Relaxed structures from a DFT study of Zn on Al's site near the interface of amorphous Al2O3 on amorphous InGaZnO4

They can include metastable forms and reference structures, such as a clean host or a free molecule. Learned potentials proposed many of the starting structures, and made any amorphous part.

A periodic cell (Al103Ga40In40O316Zn41, net moment 1 μB), relaxed in HSE06:
540
Lattice="11 11 0 -11 11 0 0 0 25.6374" pbc="T T T"
O -3.426 9.448 0.229
O 0.231 9.911 0.242
O 0.262 20.909 0.247
Ga -2.687 3.707 0.284
O 7.583 9.411 0.346
Ga -2.661 14.723 0.316
O 5.603 7.085 0.362
In 2.562 3.937 0.513
In 2.598 14.939 0.485
O -5.297 7.174 0.64
Zn 6.827 11.175 0.622
Zn -4.079 11.211 0.664
Zn -7.46 11.538 0.672
Zn 3.552 11.525 0.656
In 3.518 7.5 1.05
O -2.031 5.295 1.065
In -0.071 6.109 1.137
In -7.417 7.508 1.062
In -1.604 9.049 1.075
Ga -5.342 16.26 1.064
O -1.983 16.308 1.057
Ga 5.693 16.291 1.075
In -0.02 17.121 1.138
O 1.395 18.709 1.112
In -1.564 20.069 1.114
O 1.311 7.702 1.175
O -5.172 14.211 1.18
O 5.851 14.222 1.189
O 3.816 5.379 1.33
O 3.839 16.39 1.282
O -1.933 2.661 1.632
Zn -0.029 2.874 1.639
O -7.648 9.8 1.581
O 3.322 9.798 1.582
O -7.943 13.195 1.643
O 3.067 13.201 1.626
O -1.903 13.663 1.63
Zn 0.011 13.868 1.635
O 0.402 11.943 1.737
O 0.384 0.946 1.751
Zn -9.524 9.641 1.829
Zn 1.451 9.639 1.825
O 0.905 4.463 2.199
O 0.939 15.46 2.171
O -5.187 11.276 2.321
O 5.724 11.279 2.254
O -1.357 7.503 2.542
O -2.191 10.554 2.492
O -1.318 18.494 2.535
O 8.85 10.509 2.604
Ga -5.185 13.092 2.574
Ga 5.817 13.072 2.564
O -4.605 16.601 2.814
O -4.611 5.557 2.862
Zn -2.553 5.756 2.927
Zn -2.544 16.776 2.902
O 4.365 7.705 3.026
O -6.687 7.694 3.065
Ga -0.622 11.277 3.093
Ga 10.411 11.282 3.151
In 4.316 9.892 3.425
Ga -8.138 13.009 3.443
Ga 2.871 13.001 3.425
Zn -2.154 2.806 3.546
O 0.411 9.712 3.502
In -6.713 9.864 3.464
Zn -2.137 13.846 3.538
O 0.445 20.693 3.502
O 1.104 6.71 3.75
O 1.113 17.692 3.686
O -3.828 13.04 3.815
O 7.16 12.968 3.827
Ga -0.233 7.953 3.947
O 4.626 13.64 3.889
O -6.386 13.668 3.88
Ga 1.363 4.865 3.977
Zn 5.031 15.642 3.991
Zn -5.982 15.692 3.969
Ga 1.389 15.851 3.951
Ga -0.215 18.934 3.957
In -3.606 10.9 4.142
O -8.075 11.334 4.134
O 2.932 11.333 4.128
Zn 2.946 7.109 4.242
O -1.71 4.512 4.265
In -4.966 7.316 4.278
In 6.058 7.361 4.319
In 7.486 10.887 4.271
O 1.661 13.984 4.348
O -1.712 15.555 4.25
Zn 2.918 18.095 4.272
O 1.663 2.995 4.372
O -4.954 9.374 4.404
O 6.068 9.419 4.397
O -0.876 12.448 4.489
O -0.884 1.43 4.553
O 3.229 5.17 4.562
O 3.243 16.157 4.559
O -3.097 6.891 5.017
Zn -9.364 10.149 5.039
Zn 1.647 10.15 5.022
O -7.993 8.811 5.13
O 3.026 8.818 5.111
O -3.087 17.935 5.074
O -2.24 10.07 5.511
Ga -5.285 13.406 5.501
Ga 5.731 13.368 5.522
O -4.816 15.21 5.51
O 6.201 15.171 5.532
Zn 0.127 2.901 5.667
O -0.365 8.105 5.743
O 8.801 10.085 5.692
Zn 0.154 13.938 5.67
O -0.322 19.074 5.742
O 0.852 4.881 5.891
O -4.418 11.877 5.941
O 0.877 15.883 5.862
In -2.747 5.002 5.959
O 6.66 11.896 6.042
In -2.747 16.021 5.956
O -5.918 6.812 6.118
O 5.061 6.838 6.118
In 2.791 4.014 6.362
In 2.807 15.018 6.358
In -1.206 11.528 6.496
In -2.337 8.223 6.563
O -6.851 13.307 6.58
O 4.15 13.307 6.578
Zn 0.298 6.534 6.706
O -10.112 10.712 6.748
O 0.847 10.724 6.715
In 9.829 11.505 6.731
Zn 0.315 17.503 6.722
In -2.259 19.216 6.69
In -7.096 8.27 6.937
In 3.897 8.31 6.938
O -1.245 13.587 7.042
O -1.254 2.587 7.099
Zn -8.242 11.913 7.101
Zn 2.76 11.919 7.105
O 1.502 2.515 7.185
O 1.512 13.524 7.185
O -6.817 10.367 7.3
O 4.184 10.395 7.314
Zn -5.355 5.38 7.391
O -1.596 6.308 7.367
Zn -5.365 16.393 7.379
O -1.564 17.239 7.375
O 1.747 7.694 7.609
O 1.803 18.636 7.596
In -4.621 10.813 7.667
O -3.557 4.44 7.796
O -3.934 8.809 7.798
O 7.061 8.803 7.849
In 6.447 10.824 7.772
O -3.568 15.422 7.782
Ga 0.834 9.304 7.918
Ga 0.86 20.237 7.885
O 3.991 4.482 7.992
O 3.991 15.489 7.999
O -2.555 11.417 8.148
O 8.479 11.421 8.395
In -2.904 13.549 8.502
In 8.079 13.572 8.546
Ga -6.578 13.708 8.549
Ga 4.396 13.715 8.548
O -0.839 19.886 8.489
O -0.851 9.066 8.658
O -4.91 12.883 8.66
O 6.07 12.909 8.664
In 0.254 3.04 8.801
In 0.254 14.012 8.803
Zn -2.444 5.547 9.005
O -6.779 8.309 9.037
O 4.21 8.326 9.043
Zn -2.429 16.487 9.018
O -7.647 12.146 9.098
O 3.329 12.174 9.115
Ga -7.099 10.197 9.191
Ga 3.896 10.224 9.197
O -5.073 6.099 9.292
O 5.911 6.102 9.274
O -9.016 9.736 9.335
O 1.987 9.768 9.351
O -0.029 1.081 9.476
O -0.027 12.092 9.55
O -1.539 3.845 9.644
Zn 2.262 7.594 9.576
In -4.692 8.136 9.633
O -1.554 14.773 9.639
Zn 2.256 18.573 9.579
In 6.303 8.126 9.665
O -5.285 10.37 9.795
O 5.677 10.416 9.852
O 1.654 3.913 10.027
In -1.626 10.922 9.981
O 1.661 14.902 10.018
Zn -9.323 11.508 10.07
Zn 1.673 11.509 10.144
Ga -1.02 18.923 10.079
O -2.674 7.087 10.227
Ga -1.002 7.919 10.158
O -2.668 18.043 10.217
Ga 4.695 5.29 10.36
O 0.49 6.93 10.406
In 9.391 11.197 10.42
O -6.498 14.433 10.367
O 4.509 14.426 10.381
Ga 4.699 16.288 10.377
O 0.479 17.94 10.405
Zn -4.852 12.23 10.556
Zn 6.041 12.342 10.574
O -2.903 12.49 10.594
O 7.977 12.713 10.676
O 3.209 6.416 10.773
O 3.218 17.42 10.773
Ga 2.858 3.025 11.183
Ga 2.851 14.028 11.198
O -1.247 9.383 11.319
O -1.26 20.36 11.28
In 1.202 5.339 11.623
In 1.178 16.333 11.604
In -1.834 3.047 11.712
O -8.835 12.409 11.669
O 2.173 12.417 11.723
In -1.796 13.836 11.732
O -7.609 9.36 11.847
O 3.384 9.355 11.867
O -5.57 5.93 12.04
O 5.436 5.927 12.024
Zn -3.497 6.357 11.982
Ga -6.775 7.514 11.989
Ga 4.217 7.515 11.987
O -5.101 8.474 11.978
O 5.895 8.473 11.957
Zn -3.448 17.257 11.96
O -5.747 12.217 12.237
O -0.039 3.691 12.298
O 5.225 12.224 12.285
O -0.05 14.69 12.266
Zn -6.002 10.329 12.408
Zn 5.011 10.328 12.377
O -2.884 15.505 12.396
O -0.907 1.025 12.534
O 2.825 4.234 12.539
O -2.897 4.63 12.457
O 2.834 15.268 12.522
O -0.867 12.091 12.812
Ga 0.902 1.251 12.974
Ga -1.207 8.962 13.119
Ga 0.956 12.264 13.082
Ga -1.201 19.899 13.079
O -2.707 7.79 13.238
O -2.703 18.745 13.209
Ga -8.717 9.111 13.322
Zn 4.354 4.891 13.425
O 0.538 8.292 13.444
Ga 2.29 9.119 13.354
O 0.544 19.267 13.42
O 3.26 7.349 13.521
Zn 4.35 15.891 13.452
O 3.264 18.367 13.524
O 0.583 5.626 13.647
Ga -5.067 13.036 13.696
Ga 5.949 13.034 13.721
O 0.591 16.611 13.651
Ga 6.685 8.43 13.762
Ga -4.321 8.455 13.793
O -3.219 13.179 13.79
O 7.81 13.203 13.783
O -9.503 10.748 13.877
O 1.541 10.751 13.948
O -5.125 14.841 14.026
O 5.879 14.835 14.035
Al 0.059 4.01 14.097
Al -3.262 4.091 14.093
O -4.769 10.2 14.088
O 6.267 10.184 14.07
Al -3.24 15.048 14.06
Al 0.069 14.992 14.051
O 0.87 2.435 14.331
O 1.025 13.538 14.353
O 9.502 9.964 14.541
O -1.514 9.951 14.615
Al 0.641 6.99 14.661
Al 0.652 17.978 14.656
In -1.696 12.079 14.804
In 9.308 12.079 14.758
O -1.547 14.806 14.842
O -1.58 3.84 14.859
O -3.521 16.569 15.039
O -3.55 5.598 15.075
O -7.919 9.244 15.111
O 3.108 9.221 15.128
O -5.265 7.626 15.246
O 5.747 7.589 15.213
O 4.124 5.685 15.346
Al -7.364 7.521 15.337
Al 3.641 7.495 15.329
O -5.696 12.458 15.379
O 5.345 12.453 15.41
O 4.127 16.71 15.358
O -0.805 7.237 15.623
Al -9.094 10.45 15.622
O -0.805 18.256 15.589
Al 1.949 10.431 15.694
Al -4.826 10.945 15.686
Al 6.205 10.923 15.674
O 3.055 3.384 15.805
O 1.972 6.766 15.75
Al -5.168 16.675 15.807
O 1.973 17.778 15.757
Al -5.182 5.706 15.862
O 3.09 14.409 15.86
O 0.669 4.255 16.022
Al -2.36 17.499 16.05
Al -1.184 19.994 16.013
Al 1.378 2.509 16.067
Al 2.445 5.036 16.067
Al -2.368 6.501 16.082
Al -1.168 8.976 16.06
Al 1.425 13.531 16.102
O 0.68 15.274 16.115
Al 2.459 16.055 16.104
O -3.188 11.332 16.229
O 7.849 11.309 16.216
O 8.185 8.262 16.342
O -8.781 11.993 16.307
O 2.25 12.001 16.334
O -2.81 8.258 16.388
O 0.458 9.659 16.404
Al -6.416 13.768 16.411
O 0.44 20.684 16.372
O -0.505 1.875 16.456
O -0.462 12.883 16.477
Al 4.601 13.755 16.452
Al -1.212 3.567 16.672
Al -1.159 14.591 16.662
O 5.538 9.739 16.777
O -5.476 9.767 16.814
O -5.257 15.101 16.78
O 5.739 15.111 16.804
Al -4.492 8.234 16.947
Al 6.51 8.207 16.924
O -2.078 5.145 17.213
O -2.917 13.827 17.238
O -2.055 16.158 17.192
O -7.047 7.679 17.299
O 3.965 7.658 17.277
O 8.062 13.811 17.251
O -4.352 6.406 17.386
O -4.326 17.38 17.352
Al -3.724 4.325 17.643
Al -3.711 15.342 17.61
O 2.712 10.148 17.693
O -8.284 10.178 17.714
O 2.496 5.198 17.837
Al 4.187 9.313 17.814
Al 7.899 12.149 17.774
Al -3.11 12.176 17.777
Al -6.825 9.325 17.851
O -6.728 12.948 17.93
O 2.532 16.222 17.872
O 1.519 2.585 18.047
O 4.283 12.926 17.963
Al 0.978 9.578 18.121
Al -8.383 12.058 18.142
O 1.546 13.589 18.075
Al 0.973 20.597 18.084
Al 2.626 12.044 18.174
Al 2.73 6.864 18.306
Al 2.729 17.888 18.341
O -0.684 3.521 18.493
O -0.675 14.529 18.494
O 1.371 7.928 18.569
O -0.801 9.102 18.612
O 6.482 11.527 18.634
Al -0.119 12.802 18.618
Al 1.157 15.313 18.64
O 1.376 18.963 18.562
O -0.799 20.107 18.586
Al -0.121 1.802 18.658
Al 1.158 4.3 18.662
O -4.272 8.511 18.727
O 6.73 8.483 18.705
O -4.528 11.572 18.653
O -1.685 11.824 18.748
O -10.143 11.22 18.84
O 0.862 11.228 18.823
O 9.32 11.829 18.766
O 0.125 5.738 18.939
O 0.132 16.762 18.899
Al -3.779 17.788 19.141
Al -1.546 5.05 19.228
Al -3.8 6.798 19.156
Al -1.528 16.062 19.197
O -3.537 4.754 19.346
O -2.06 6.834 19.321
Al -0.311 7.437 19.293
O -3.527 15.749 19.326
O -2.046 17.841 19.316
Al -0.297 18.453 19.278
Al -5.903 12.537 19.474
Al 5.102 12.477 19.499
O -6.461 9.368 19.635
O 4.562 9.363 19.583
Al -1.54 10.322 19.661
Al 9.494 10.317 19.663
Al -4.64 9.989 19.79
Al 6.388 9.979 19.788
O 3.518 6.693 19.884
O 3.353 11.813 19.91
O -7.678 11.906 19.891
O 3.459 17.752 19.951
O 1.935 4.23 20.344
O -5.052 6.406 20.359
O 5.987 6.4 20.371
O 0.436 12.942 20.436
O 5.968 13.825 20.43
O 1.873 15.256 20.353
O 0.463 1.943 20.451
O 8.008 10.149 20.493
O -3.032 10.188 20.5
O -5.054 13.84 20.475
Al -6.162 7.78 20.742
Al 4.865 7.788 20.66
Al -10.024 11.222 20.726
Al 0.927 11.232 20.716
O 1.942 9.752 20.789
Al -4.807 15.644 20.794
Al 6.144 15.638 20.787
O -8.941 9.775 20.861
Al -7.255 10.49 20.946
O -5.445 11.384 20.88
O 5.641 11.37 20.9
O -1.227 15.727 20.928
O -1.232 4.705 20.956
Al 2.965 5.5 21.045
O 0.06 7.483 21.022
Al 3.667 10.322 20.965
O 0.107 18.493 21.006
O -0.614 10.437 21.105
Al 2.949 16.484 21.061
O -0.558 21.407 21.099
O 6.204 8.801 21.429
Al 1.325 3.012 21.487
O -4.823 8.809 21.46
Al 1.292 14.008 21.475
O 4.373 15.577 21.639
O 4.403 4.675 21.743
Al 0.049 5.787 21.817
Al 1.617 8.189 21.752
O 3.587 8.371 21.805
Al -4.418 12.679 21.823
Al 6.62 12.705 21.763
Al 0.056 16.796 21.797
Al 1.66 19.185 21.776
O -7.398 8.248 22.008
O 1.833 6.321 22.11
Al -3.421 9.632 22.127
Al 7.589 9.637 22.13
O -2.739 13.341 22.242
O 8.266 13.379 22.211
O 1.817 17.284 22.154
O -3.827 4.857 22.303
O -3.771 15.85 22.308
Al -2.141 4.197 22.4
Al -2.079 15.173 22.38
O -9.996 11.499 22.537
O 0.998 11.478 22.523
O -8.283 13.472 22.516
O 2.676 13.47 22.509
O 0.478 4.007 22.639
O 0.392 14.961 22.627
O 3.858 10.936 22.732
O -7.137 10.941 22.759
Al -0.409 10.254 22.873
Al 4.146 14.356 22.902
Al -0.393 21.258 22.877
O -1.966 9.079 22.983
O 9.052 9.083 22.988
O -4.021 11.119 23.002
O 7.11 11.192 23.004
Al -6.848 14.396 22.956
O -1.218 5.941 23.091
O -5.382 13.425 23.142
O 5.6 13.357 23.102
O -1.202 16.947 23.085
O 0.735 8.867 23.27
Al -8.529 11.866 23.316
Al 2.466 11.853 23.298
O 0.758 19.87 23.278
O -5.975 6.453 23.599
Al -6.857 7.916 23.631
Zn 4.106 8.082 23.592
Al -4.434 5.751 23.713
O 5.018 6.275 23.692
Al -1.733 7.466 23.749
Al -5.654 10.826 23.73
Al 5.392 10.944 23.653
Al 8.615 12.632 23.807
Al -4.298 16.7 23.758
Al -1.69 18.478 23.751
Al -2.311 12.71 23.861
O -1.694 3.529 24.181
O -3.426 7.152 24.183
O -5.636 9.126 24.244
O 5.561 9.271 24.194
O -1.014 11.529 24.171
O 9.978 11.518 24.169
O -1.687 14.529 24.199
O -3.399 18.163 24.168
Al 0.085 3.907 24.322
Al 0.103 14.91 24.329
O -6.932 14.476 24.718
O 4.075 14.486 24.666
O 2.829 19.058 24.762
O 2.739 8.087 24.854
Al 0.993 8.406 25.024
O -8.87 11.53 24.968
O 2.132 11.53 24.955
Al -5.279 13.624 25.034
Al 5.721 13.67 25.025
Al 1.041 19.402 25.013
O -4.322 4.587 25.089
O -4.26 15.57 25.127
O 0.99 5.103 25.225
O -0.762 7.66 25.224
Al -4.445 8.206 25.186
Al 6.588 8.254 25.151
O -5.809 11.804 25.216
O 5.182 11.849 25.186
O -3.492 12.934 25.189
O 7.494 12.955 25.169
O 1.018 16.109 25.205
O -0.726 18.666 25.23
O 0.556 2.555 25.346
O 0.559 13.553 25.34
Al 0.419 0.737 25.505
Al 0.43 11.73 25.498
